First-principles data

[r2SCAN+rVV10] Q³ α-cristobalite SiO2(101) surface (4.9 SiOH nm⁻²), loss peak (mostly the antisymmetric C-H stretch of CH3 bonded to Si) in the infrared difference spectrum (after less before, reacting groups only, field normal to the surface, 20 cm-1 line width) of the step O-SiMe3* + ZrCl4 → O-ZrCl3* + SiMe3Cl (earlier: SiMe3(NMe2) binds at O-H and loses NMe2 as HNMe2), simulation cell of 1.6 nm² (remark: not checked against measurements; the product may have lower forms): per-cell reduction in infrared intensity IIR, from peak height as a single-line equivalent = 16 km/mol
[r2SCAN+rVV10] bare Rh(111) surface, loss peak (mostly the Si-H stretch of SiH bonded to Cl and two Rh) in the infrared difference spectrum (after less before, reacting groups only, field normal to the surface, 20 cm-1 line width) of the step SiH2Cl* → SiH2* + Cl* (earlier: SiH2Cl2 dissociates at its bond to Cl), simulation cell of 1.0 nm² (remark: not checked against measurements; the product may have lower forms): per-cell reduction in infrared intensity IIR, from peak height as a single-line equivalent = 23 km/mol
[r2SCAN+rVV10] H-covered GaN(0001), loss peak (mostly the Ga-H stretch of GaH bonded to three N) in the infrared difference spectrum (after less before, reacting groups only, field normal to the surface, 20 cm-1 line width) of the step H* + H* → H2(g) (at two neighbouring top atoms (Ga-H and Ga-H); with H on three top atoms in four), simulation cell of 1.0 nm² (remark: not checked against measurements; the product may have lower forms): per-cell reduction in infrared intensity IIR, from peak height as a single-line equivalent = 58 km/mol
[r2SCAN+rVV10] H-covered Ge(001)-2×1, with its top layer of Si, loss peak (mostly the Si-H stretch of SiH2 bonded to two Ge; the higher in wavenumber of 2 such) in the infrared difference spectrum (after less before, reacting groups only, field normal to the surface, 20 cm-1 line width) of the step H* + H* → H2(g) (with both atoms from the first of two neighbouring top atoms that aren't dimerised (SiH-H and SiH-H); each site atom also has an outer H), simulation cell of 2.6 nm² (remark: not checked against measurements; the product may have lower forms): per-cell reduction in infrared intensity IIR, from peak height as a single-line equivalent = 18 km/mol
[r2SCAN+rVV10] AlN(10-10), with one OH on each top Al and one H on each top N, loss peak (mostly the O-H stretch of weakly hydrogen-bonded OH bonded to Al) in the infrared difference spectrum (after less before, reacting groups only, field normal to the surface, 20 cm-1 line width) of the step O-H* + Hf(NMe2)4 → O-Hf(NMe2)3* + HNMe2, 0.9 nm² cell (remark: not checked against measurements; noisy force constants; the product may have lower forms): per-cell reduction in infrared intensity IIR, from peak height as a single-line equivalent = 42 km/mol
[r2SCAN+rVV10] Si0.5Ge0.5(100) with every dimer's Si capped by OH and its Ge by H, the OH groups on alternate sides of the row, loss peak (mostly the Ge-H stretch of GeH bonded to Ge and two Si) in the infrared difference spectrum (after less before, reacting groups only, field normal to the surface, 20 cm-1 line width) of the step O-H* + Hf(NMe2)4 → O-Hf(NMe2)3* + HNMe2, simulation cell of 1.2 nm² (remark: not checked against measurements; one random arrangement of the alloy; the product may have lower forms): per-cell reduction in infrared intensity IIR, from peak height as a single-line equivalent = 33 km/mol